Computed values

At the hybrid DFT (HSE06) level, MoWSi4 (space group P4/nmm) (+1% biaxial strain in the (001) plane) shows a computed energy gap of 0.00 eV. According to DFT (r2SCAN), LiVPtZn (space group F-43m, #216) has a polycrystalline shear modulus in the Voigt-Reuss-Hill approximation of 71.02 GPa, an isotropic Young's modulus in the Voigt–Reuss–Hill (VRH) scheme of 185.1 GPa, a c11 of 200.1 GPa, a c12 of 134.5 GPa and a c44 of 118.3 GPa. According to DD-r²SCANH, gallium antimonate (space group Pnc2, #30) has a computed lowest direct band-gap energy E_dir of 3.999 eV. At the r²SCAN+rVV10 level, ruthenium tetracarbonyl (space group Ibam, #72) shows a mh* (harmonic average over directions) of 2.148 mₑ.